DFT results

crystal  symmetry  case  measured  functional  remark  result
KSnP  R3m  -  -  an optimally tuned hybrid (PBE-based, with a spin-orbit correction)  -  theoretical direct–fundamental bandgap difference (optimally tuned hybrid functional) 0.39 eV
Ba2Al2S5  C2/c  start: r²SCAN  -  GW (G0W0@r²SCAN)  -  theoretical band gap Eg 5.17 eV
Rb2CaSiO4  Pca2_1  -  -  r²SCAN  -  theoretical density 3.56 g/cc; energy relative to competing phases 17 meV/atom; cohesive energy 5.12 eV per atom
half-Heusler NbRuSb  F-43m  (331) surface  -  r²SCAN  may be polar  surface energy σ 2.12 J/m²
Ta4Si2Te5S3  P1  -  -  r²SCAN+rVV10  -  mean atomic volume 23.4 Å3/atom
BaCoGeO  P4/nmm  -  -  r²SCAN+rVV10  -  mean atomic volume 17.3 Å3/atom
HfMoCo2Si2  Cmc21  -  -  r²SCAN+rVV10  -  formation enthalpy -0.55 eV per atom
LiTlZn14S16  P3m1  -  -  r²SCANh  -  magnetic moment 0.00 μB per atom
Pt4Cu  I4/m  -  -  r²SCAN  -  theoretical band gap Eg 0.00 eV
PtMoO4  C2/c  -  -  r²SCAN+U  -  mean atomic volume 16.4 Å3/atom
MgAl28O42  R3  -  -  r²SCAN  -  formation enthalpy -3.21 eV per atom
K2La(NO3)5·2H2O  Fdd2  -  -  r²SCAN  -  self-trapped hole level depth 2.99 eV; self-trapping energy EST of a hole 1.36 eV
BaNbF6  R-3m  -  -  r²SCAN  -  mean atomic volume 23.9 Å3/atom
KYThTiO6  P4/nmm  -  -  r²SCAN+rVV10  -  mean surface energy of the equilibrium morphology 0.63 J/m²; Wulff area fraction of the main facet family 58 %; flatness of the Wulff construction 3.47; elongation of the Wulff shape 1; ECS sphericity 0.71; formation energy of a 5 nm nanoparticle -3.504 eV per atom
HgIn2SnSe2S4(001) slab  I4_1/amd  -  -  r²SCAN+rVV10  -  ionization potential 5.92 eV
Co3IrGe6Te2(001) slab  P1  -  -  r²SCAN  -  surface energy σ 0.67 J/m²
defect chalcopyrite CdIn2Te4  -  -  density = 5.88 g/cm³ (tetragonal)  r²SCAN+rVV10  -  theoretical density 5.73 g/cc; energy relative to competing phases -18 meV/atom; cohesive energy 2.85 eV per atom
Li5ZnNbN4  Pmmn  C_N defect  -  the study of a defect (r²SCAN, along one configuration coordinate)  -  width of the acceptor-related luminescence band at room temperature 0.50 eV; Huang-Rhys factor of the defect 7.3
Na3AuO3  P42/mnm  (001) surface  -  r²SCAN  -  surface energy σ 0.62 J/m²
Mg4Sc5In3S16  P2  (110) surface  -  r²SCAN+rVV10  -  surface energy σ 0.72 J/m²
BiMo2O7(O3)  P2_1/m  -  -  HSE06  -  theoretical min. direct gap 3.48 eV; theoretical Eg^SOC 3.19 eV
Zr6TlB10Bi  P3m1  -  -  r²SCAN+rVV10  -  mean surface energy of the equilibrium morphology 0.75 J/m²; Wulff area fraction of the main facet family 81 %; elongation of the Wulff shape 1
Fe10Si3Te3  P21/m  -  -  r²SCAN  -  formation enthalpy 0.01 eV per atom
Al5As3Se3(201) slab  Cm  -  -  r²SCAN+rVV10  -  surface energy σ 0.75 J/m²